CuGaSeS in I212121, (110) surface, ending in CuGaSe2 over CuGaS2 and, on the other side, ending in CuGaS2 over CuGaSe2
functional: r2SCAN meta-GGA
avg. surface energy γs: 0.47 J m⁻²
mean direction-averaged surface stress (tensile positive): 0.5 N/m

MnCoAl12 intermetallic in Amm2, (100) slab, outermost layer half a layer of Al, subsurface 2 Al and, on the other side, outermost layer half a layer of Al, subsurface CoAl2
functional: r2SCAN meta-GGA
avg. surface energy γs: 1.32 J m⁻²
mean direction-averaged surface stress (tensile positive): 2.0 N/m

Y7Rh3 intermetallic in P6_3mc, (0001) slab, outermost layer 3 Y, subsurface 3 Y and 3 Rh and, on the other side, outermost layer Y, subsurface 3 Rh
functional: r2SCAN meta-GGA
avg. surface energy γs: 1.07 J m⁻²
mean direction-averaged surface stress (tensile positive): 0.3 N/m

La4SnBi2 intermetallic in I-42d, (001) slab, outermost layer 2 La, subsurface Sn and, on the other side, outermost layer 2 Bi, subsurface 2 La
functional: r2SCAN+rVV10
avg. surface energy γs: 0.99 J m⁻²
mean direction-averaged surface stress (tensile positive): 0.5 N/m

Sc3Rh3GeAs2 in P-62m, (11-21) slab, outermost layer 2 As, subsurface 2 Sc and, on the other side, outermost layer RhGe, subsurface Sc
functional: r2SCAN meta-GGA
avg. surface energy γs: 1.31 J m⁻²
mean direction-averaged surface stress (tensile positive): 1.5 N/m

AgCuHgSnS4 in I-4, (001) surface, ending in half a plane of AgCu over 2 S
functional: r2SCAN meta-GGA
avg. surface energy γs: 0.44 J m⁻²
mean direction-averaged surface stress (tensile positive): -0.2 N/m

silver palladium rhodium oxide AgPdRhO4 in Imma, (110) slab, outermost layer 2 O, subsurface PdRh and, on the other side, outermost layer Ag, subsurface 2 O
functional: r2SCAN meta-GGA
avg. surface energy γs: 1.28 J m⁻²
mean direction-averaged surface stress (tensile positive): 0.3 N/m

scandium ruthenium rhodium germanide Sc3RuRh2Ge3 in Amm2, (011) slab, outermost layer Rh, subsurface Ge and, on the other side, outermost layer ScRhGe, subsurface Ru
functional: r2SCAN meta-GGA
avg. surface energy γs: 2.09 J m⁻²
mean direction-averaged surface stress (tensile positive): 1.6 N/m

manganese arsenide Mn4As3 in C2/m, (001) slab, outermost layer half a layer of Mn, subsurface Mn and As and, on the other side, outermost layer half a layer of Mn, subsurface As, Mn, As, Mn and MnAs
functional: r2SCAN meta-GGA
avg. surface energy γs: 0.84 J m⁻²
mean direction-averaged surface stress (tensile positive): 0.3 N/m

Mg4Te3S in Pmn2_1, (100) slab, outermost layer Mg2TeS, subsurface Mg and, on the other side, outermost layer Mg, subsurface 2 Te
functional: r2SCAN+rVV10
avg. surface energy γs: 0.49 J m⁻²
mean direction-averaged surface stress (tensile positive): 0.2 N/m

Ca3Zn2Al4 intermetallic in C2/m, (100) slab, outermost layer Al, subsurface Al and, on the other side, outermost layer Ca, subsurface Zn
functional: r2SCAN meta-GGA
avg. surface energy γs: 0.90 J m⁻²
mean direction-averaged surface stress (tensile positive): 0.3 N/m

Ba2Ag3AlSn4 intermetallic in P-4m2, (001) slab, outermost layer Ba, subsurface Sn and, on the other side, outermost layer Ag, subsurface 2 Sn
functional: r2SCAN meta-GGA
avg. surface energy γs: 0.77 J m⁻²
mean direction-averaged surface stress (tensile positive): -0.1 N/m

Li4Ba intermetallic in P6_3/mmc, (10-11) slab, outermost layer Li, subsurface Li and 2 Li and, on the other side, outermost layer Li, subsurface 2 Li
functional: r2SCAN meta-GGA
avg. surface energy γs: 0.41 J m⁻²
mean direction-averaged surface stress (tensile positive): 0.2 N/m

Cu2O in P21/m, (120) surface, ending in half a plane of Cu over O
functional: r2SCAN meta-GGA
avg. surface energy γs: 0.62 J m⁻²
mean direction-averaged surface stress (tensile positive): 0.1 N/m

Ir4Ge3Si in Pm, (100) slab, outermost layer half a layer of Ge, subsurface 2 Ir and Ge and, on the other side, outermost layer half a layer of Ge, subsurface Ge, 2 Ir and Si
functional: r2SCAN meta-GGA
avg. surface energy γs: 2.07 J m⁻²
mean direction-averaged surface stress (tensile positive): 2.0 N/m

Sr2Ag2NiO2Se2 in I4/mmm, (103) slab, outermost layer SrAg, subsurface Se and, on the other side, outermost layer NiO, subsurface SrAg
functional: r2SCAN meta-GGA
avg. surface energy γs: 0.73 J m⁻²
E − E_VBM of occupied surface states: 0.21 eV
mean direction-averaged surface stress (tensile positive): 0.5 N/m

copper vanadium oxide CuV6O15 in P-1, (001) slab, outermost layer Cu, subsurface 2 O, half a layer of O and 2 O and, on the other side, outermost layer half a layer of O, subsurface 2 V, O, O, O, O, O, O, O, O, 2 V, Cu, 2 O, 2 O, 2 O, 2 V and V2O2
functional: r2SCAN meta-GGA
avg. surface energy γs: 0.77 J m⁻²
mean direction-averaged surface stress (tensile positive): -0.6 N/m

rhombohedral Ni3Se2 in R32, (01-12) slab, outermost layer half a layer of Ni, subsurface Ni and Se
functional: r2SCAN meta-GGA
avg. surface energy γs: 0.60 J m⁻²
mean direction-averaged surface stress (tensile positive): 0.5 N/m

Ti8C5 in R-3m, (10-11) surface, ending in 4 Ti over 3 C and, on the other side, ending in 2 C over 4 Ti
functional: r2SCAN meta-GGA
avg. surface energy γs: 3.46 J m⁻²
mean direction-averaged surface stress (tensile positive): -0.6 N/m

TaN in P-62m, (10-10) surface, ending in Ta over N and, on the other side, ending in TaN over Ta
functional: r2SCAN meta-GGA
avg. surface energy γs: 3.28 J m⁻²
mean direction-averaged surface stress (tensile positive): 1.2 N/m

zirconium tantalum nitride Zr3Ta3N in Fd-3m, (100) slab, outermost layer 4 Zr, subsurface Zr and, on the other side, outermost layer Zr, subsurface 2 Ta
functional: r2SCAN meta-GGA
avg. surface energy γs: 2.37 J m⁻²
mean direction-averaged surface stress (tensile positive): 0.9 N/m

calcium aluminum phosphide Ca3Al2P4 in C2/c, (001) slab, outermost layer half a layer of Ca, subsurface Al
functional: r2SCAN meta-GGA
avg. surface energy γs: 0.79 J m⁻²
E − E_VBM of occupied surface states: 0.21 eV
mean direction-averaged surface stress (tensile positive): 0.0 N/m

hafnium cobalt silicide Hf2Co3Si4 in Pbcn, (001) slab, outermost layer Si, subsurface Co and, on the other side, outermost layer Hf, subsurface Si
functional: r2SCAN meta-GGA
avg. surface energy γs: 2.31 J m⁻²
mean direction-averaged surface stress (tensile positive): 2.2 N/m

Mn3V(PO4)6 in R3, (01-12) slab, outermost layer half a layer of O, subsurface O
functional: r2SCAN meta-GGA
avg. surface energy γs: 0.64 J m⁻²
mean direction-averaged surface stress (tensile positive): 0.9 N/m